When diethyl disulfide adsorbed on methylated a-SiO$_{2}$ (SiOCH model) with 2.8 Si-CH$_{3}$ and 1.4 OH per nm² (simulation cell cross-section 1.45 nm²) is calculated with transition-state theory on r²SCAN+rVV10 (remark: not checked against measurements; one patch of a glass that a learned potential made; the slab may have a lower form), the Arrhenius parameter E$_{a}$ of molecular desorption at 250 °C is 0.63 eV, the log10(ν$_{des}$ / s⁻¹) for desorption of the intact molecule at 250 °C is 17.0, the 150 °C rate constant for desorption as the intact molecule, as log10(k/s⁻¹) is 9.5, the 250 °C rate constant for desorption as the intact molecule, as log10(k/s⁻¹) is 11.0, the 350 °C rate constant for desorption as the intact molecule, as log10(k/s⁻¹) is 12.0 and the 450 °C rate constant for desorption as the intact molecule, as log10(k/s⁻¹) is 12.6. When bis(ethylcyclopentadienyl)ruthenium adsorbed on a full inhibitor layer of acetic acid (bound by AcOH + NH2* → C2H3O2* + NH3; 4.3 per nm²), less one molecule per cell, on amorphous Si3N4 with 4.3 NH2 and 4.3 NH per nm² (1.16 nm² cell) is calculated with transition-state theory on HSE06-D3(BJ)//r²SCAN+rVV10 (remark: not checked against measurements; one patch of a glass that a learned potential made; the slab has a lower form; with estimated vibrations), the Arrhenius parameter E$_{a}$ of molecular desorption at 250 °C is 0.86 eV, the 150 °C rate constant for desorption as the intact molecule, as log10(k/s⁻¹) is 8.0, the 250 °C rate constant for desorption as the intact molecule, as log10(k/s⁻¹) is 10.0 and the 350 °C rate constant for desorption as the intact molecule, as log10(k/s⁻¹) is 11.3. We ran transition-state theory on rev-vdW-DF2//r²SCAN+rVV10 on (diisopropylamino)silane adsorbed on a full inhibitor layer of (dimethylamino)trimethylsilane (bound by SiMe3(NMe2) → SiC5H14N* + ½ H2; 2.0 per nm²), less one molecule per cell, on bare molybdenum(110) (simulation cell cross-section 1.54 nm²) (remark: not checked against measurements; with estimated vibrations) and found that its Arrhenius parameter E$_{a}$ of molecular desorption at 250 °C is 3.13 eV, its 150 °C rate constant for desorption as the intact molecule, as log10(k/s⁻¹) is -18.6, its 250 °C rate constant for desorption as the intact molecule, as log10(k/s⁻¹) is -11.5 and its 350 °C rate constant for desorption as the intact molecule, as log10(k/s⁻¹) is -6.6. When bis(ethylcyclopentadienyl)ruthenium adsorbed on a full inhibitor layer of 3-hexyne (bound by hexyne + H* → C6H11*; 2.7 per nm²) on amorphous TiO$_{2}$ film surface with an areal OH density of 4.1/nm² (simulation cell cross-section 1.46 nm²) is calculated with transition-state theory on HSE06-D3(BJ)//r²SCAN+rVV10 (remark: not checked against measurements; one patch of a glass that a learned potential made; with estimated vibrations), the Arrhenius parameter E$_{a}$ of molecular desorption at 250 °C is 0.59 eV, the 150 °C rate constant for desorption as the intact molecule, as log10(k/s⁻¹) is 11.2 and the 250 °C rate constant for desorption as the intact molecule, as log10(k/s⁻¹) is 12.6. When p-toluidine adsorbed on bare tungsten(110) (simulation cell cross-section 1.13 nm²) is calculated with transition-state theory on optB88-vdW//r²SCAN+rVV10 (remark: not checked against measurements), the Arrhenius parameter E$_{a}$ of molecular desorption at 250 °C is 3.02 eV, the 150 °C rate constant for desorption as the intact molecule, as log10(k/s⁻¹) is -15.6, the 250 °C rate constant for desorption as the intact molecule, as log10(k/s⁻¹) is -8.7, the 350 °C rate constant for desorption as the intact molecule, as log10(k/s⁻¹) is -4.1 and the 450 °C rate constant for desorption as the intact molecule, as log10(k/s⁻¹) is -0.7. When Mo(CO)6 adsorbed on a full inhibitor layer of butylamine (bound by BuNH2 + OH* → C4H10N* + H2O; 3.6 per nm²), less one molecule per cell, on amorphous Al$_{2}$O$_{3}$ film surface with an areal OH density of 7.2/nm² (simulation cell cross-section 1.11 nm²) is calculated with transition-state theory on HSE06-D3(BJ)//r²SCAN+rVV10 (remark: not checked against measurements; one patch of a glass that a learned potential made; the slab has a lower form; with estimated vibrations), the Arrhenius parameter E$_{a}$ of molecular desorption at 250 °C is 0.59 eV, the 150 °C rate constant for desorption as the intact molecule, as log10(k/s⁻¹) is 9.4, the 250 °C rate constant for desorption as the intact molecule, as log10(k/s⁻¹) is 10.7 and the 350 °C rate constant for desorption as the intact molecule, as log10(k/s⁻¹) is 11.6. When dicarbonyl(cyclopentadienyl)(ethyl)ruthenium adsorbed on bare Pt(111) (1.07 nm² cell) is calculated with transition-state theory on rev-vdW-DF2//r²SCAN+rVV10 (remark: this method missed its lab check on desorption; its electronic state is in doubt), the Arrhenius parameter E$_{a}$ of molecular desorption at 250 °C is 2.07 eV, the 150 °C rate constant for desorption as the intact molecule, as log10(k/s⁻¹) is -5.3, the 250 °C rate constant for desorption as the intact molecule, as log10(k/s⁻¹) is -0.6, the 350 °C rate constant for desorption as the intact molecule, as log10(k/s⁻¹) is 2.6 and the 450 °C rate constant for desorption as the intact molecule, as log10(k/s⁻¹) is 4.9. We ran transition-state theory on rev-vdW-DF2//r²SCAN+rVV10 on HfCl4 adsorbed on a full inhibitor layer of ethanol (bound by EtOH + OH* → C2H5O* + H2O; 5.9 per nm²), less one molecule per cell, on amorphous HfO$_{2}$ film surface with an areal OH density of 6.7/nm² (simulation cell cross-section 1.19 nm²) (remark: not checked against measurements; it binds more strongly between the inhibitors; one patch of a glass that a learned potential made; rates may be too high at low temperature; with estimated vibrations) and found that its Arrhenius parameter E$_{a}$ of molecular desorption at 250 °C is 0.40 eV, its 150 °C rate constant for desorption as the intact molecule, as log10(k/s⁻¹) is 11.6 and its 250 °C rate constant for desorption as the intact molecule, as log10(k/s⁻¹) is 12.6. We ran transition-state theory on optB88-vdW//r²SCAN+rVV10 on bis(ethylcyclopentadienyl)ruthenium adsorbed on OH-terminated a-MoO$_{3}$ (4.1 OH/nm²) as a model for molybdenum native oxide (simulation cell cross-section 1.46 nm²) (remark: not checked against measurements; an electron probably moves on adsorption; its electronic state is in doubt; one patch of a glass that a learned potential made; the adsorbed molecule is an ion) and found that its Arrhenius parameter E$_{a}$ of molecular desorption at 250 °C is 1.51 eV, its 150 °C rate constant for desorption as the intact molecule, as log10(k/s⁻¹) is -1.2, its 250 °C rate constant for desorption as the intact molecule, as log10(k/s⁻¹) is 2.2, its 350 °C rate constant for desorption as the intact molecule, as log10(k/s⁻¹) is 4.5 and its 450 °C rate constant for desorption as the intact molecule, as log10(k/s⁻¹) is 6.2. We ran transition-state theory on rev-vdW-DF2//r²SCAN+rVV10 on bis(ethylcyclopentadienyl)ruthenium adsorbed on a full inhibitor layer of 3-hexyne (bound by hexyne → C6H9* + ½ H2; 2.8 per nm²), less one molecule per cell, on clean TiN (100) facet (simulation cell cross-section 1.78 nm²) (remark: not checked against measurements; its electronic state is in doubt; with estimated vibrations) and found that its Arrhenius parameter E$_{a}$ of molecular desorption at 250 °C is 0.79 eV, its 150 °C rate constant for desorption as the intact molecule, as log10(k/s⁻¹) is 8.9, its 250 °C rate constant for desorption as the intact molecule, as log10(k/s⁻¹) is 10.7 and its 350 °C rate constant for desorption as the intact molecule, as log10(k/s⁻¹) is 11.9. When MoO2Cl2 adsorbed on a full inhibitor layer of (dimethylamino)trimethylsilane (bound by SiMe3(NMe2) → SiC5H14N* + ½ H2; 1.9 per nm²) on bare Ru(0001) (1.57 nm² cell) is calculated with transition-state theory on r²SCAN+rVV10 (remark: not checked against measurements; it binds more strongly between the inhibitors; with estimated vibrations), the Arrhenius parameter E$_{a}$ of molecular desorption at 400 °C is 1.19 eV, the log10(ν$_{des}$ / s⁻¹) for desorption of the intact molecule at 400 °C is 17.4, the 250 °C rate constant for desorption as the intact molecule, as log10(k/s⁻¹) is 5.9, the 400 °C rate constant for desorption as the intact molecule, as log10(k/s⁻¹) is 8.5 and the 550 °C rate constant for desorption as the intact molecule, as log10(k/s⁻¹) is 10.1. We ran transition-state theory on r²SCAN+rVV10 on tetrakis(dimethylamido)hafnium adsorbed on a full inhibitor layer of aniline (bound by aniline → C6H6N* + ½ H2; 2.0 per nm²) on bare Co(0001) (1.47 nm² cell) (remark: not checked against measurements; the inhibitors move aside, over an unknown barrier; with estimated vibrations) and found that its Arrhenius parameter E$_{a}$ of molecular desorption at 250 °C is 0.76 eV, its log10(ν$_{des}$ / s⁻¹) for desorption of the intact molecule at 250 °C is 19.1, its 150 °C rate constant for desorption as the intact molecule, as log10(k/s⁻¹) is 10.0, its 250 °C rate constant for desorption as the intact molecule, as log10(k/s⁻¹) is 11.8 and its 350 °C rate constant for desorption as the intact molecule, as log10(k/s⁻¹) is 12.9. When (cyclopentadienyl)trimethoxohafnium adsorbed on m-ZrO$_{2}$(-111) hydroxylated with 4.5 bridging OH nm⁻² (simulation cell cross-section 1.33 nm²) is calculated with transition-state theory on optB88-vdW//r²SCAN+rVV10 (remark: not checked against measurements; includes a rearrangement of the surface), the Arrhenius parameter E$_{a}$ of molecular desorption at 250 °C is 3.19 eV, the 150 °C rate constant for desorption as the intact molecule, as log10(k/s⁻¹) is -14.2, the 250 °C rate constant for desorption as the intact molecule, as log10(k/s⁻¹) is -6.9, the 350 °C rate constant for desorption as the intact molecule, as log10(k/s⁻¹) is -2.0 and the 450 °C rate constant for desorption as the intact molecule, as log10(k/s⁻¹) is 1.5. When RuO4 adsorbed on clean C54-TiSi$_{2}$(001) (simulation cell cross-section 1.57 nm²) is calculated with transition-state theory on optB88-vdW//r²SCAN+rVV10 (remark: not checked against measurements; includes a rearrangement of the surface; the adsorbed molecule has a nearly broken bond; the slab has a lower form), the Arrhenius parameter E$_{a}$ of molecular desorption at 250 °C is 6.85 eV, the 150 °C rate constant for desorption as the intact molecule, as log10(k/s⁻¹) is -63.9, the 250 °C rate constant for desorption as the intact molecule, as log10(k/s⁻¹) is -48.3, the 350 °C rate constant for desorption as the intact molecule, as log10(k/s⁻¹) is -37.7 and the 450 °C rate constant for desorption as the intact molecule, as log10(k/s⁻¹) is -30.1. When tetraisopropoxohafnium adsorbed on amorphous WO$_{3}$ with 4.1 OH/nm² (model of the native oxide on W) (simulation cell cross-section 1.46 nm²) is calculated with transition-state theory on HSE06-D3(BJ)//r²SCAN+rVV10 (remark: not checked against measurements; one patch of a glass that a learned potential made), the Arrhenius parameter E$_{a}$ of molecular desorption at 250 °C is 1.81 eV, the 150 °C rate constant for desorption as the intact molecule, as log10(k/s⁻¹) is 1.5, the 250 °C rate constant for desorption as the intact molecule, as log10(k/s⁻¹) is 5.6, the 350 °C rate constant for desorption as the intact molecule, as log10(k/s⁻¹) is 8.4 and the 450 °C rate constant for desorption as the intact molecule, as log10(k/s⁻¹) is 10.4. When HfCl4 adsorbed on a full inhibitor layer of aniline (bound by aniline + OH* → C6H6N* + H2O; 4.2 per nm²) on Cu$_{2}$O(100) model of the Cu native oxide, with 5.6 bridging OH sites per nm² (simulation cell cross-section 1.43 nm²) is calculated with transition-state theory on r²SCAN+rVV10 (remark: not checked against measurements; the adsorbed precursor has a lower state, perhaps behind a barrier; with estimated vibrations), the Arrhenius parameter E$_{a}$ of molecular desorption at 250 °C is 0.39 eV, the log10(ν$_{des}$ / s⁻¹) for desorption of the intact molecule at 250 °C is 16.5, the 150 °C rate constant for desorption as the intact molecule, as log10(k/s⁻¹) is 11.8 and the 250 °C rate constant for desorption as the intact molecule, as log10(k/s⁻¹) is 12.7. We ran transition-state theory on rev-vdW-DF2//r²SCAN+rVV10 on HfCl4 adsorbed on bare copper(100) (simulation cell cross-section 1.01 nm²) (remark: this method missed its lab check on desorption) and found that its Arrhenius parameter E$_{a}$ of molecular desorption at 250 °C is 0.98 eV, its 150 °C rate constant for desorption as the intact molecule, as log10(k/s⁻¹) is 5.3, its 250 °C rate constant for desorption as the intact molecule, as log10(k/s⁻¹) is 7.6, its 350 °C rate constant for desorption as the intact molecule, as log10(k/s⁻¹) is 9.1 and its 450 °C rate constant for desorption as the intact molecule, as log10(k/s⁻¹) is 10.1. We ran transition-state theory on optB88-vdW//r²SCAN+rVV10 on HfCl4 adsorbed on a full inhibitor layer of butanethiol (bound by BuSH + OH* → C4H9S* + H2O; 5.2 per nm²), less one molecule per cell, on amorphous InGaZnO$_{4}$ film surface with an areal OH density of 6.9/nm² (simulation cell cross-section 1.16 nm²) (remark: not checked against measurements; one patch of a glass that a learned potential made; the slab has a lower form; with estimated vibrations) and found that its Arrhenius parameter E$_{a}$ of molecular desorption at 250 °C is 0.95 eV, its 150 °C rate constant for desorption as the intact molecule, as log10(k/s⁻¹) is 7.6, its 250 °C rate constant for desorption as the intact molecule, as log10(k/s⁻¹) is 9.8 and its 350 °C rate constant for desorption as the intact molecule, as log10(k/s⁻¹) is 11.3. When aniline adsorbed on OH-terminated 4H-SiC(0001) (one OH per surface Si atom) (simulation cell cross-section 0.98 nm²) is calculated with transition-state theory on ωB97M-V//r²SCAN+rVV10 (remark: not checked against measurements; on the hexagonally stacked one of this polytype's two terraces), the Arrhenius parameter E$_{a}$ of molecular desorption at 250 °C is 0.57 eV, the 150 °C rate constant for desorption as the intact molecule, as log10(k/s⁻¹) is 10.2, the 250 °C rate constant for desorption as the intact molecule, as log10(k/s⁻¹) is 11.5, the 350 °C rate constant for desorption as the intact molecule, as log10(k/s⁻¹) is 12.4 and the 450 °C rate constant for desorption as the intact molecule, as log10(k/s⁻¹) is 13.0.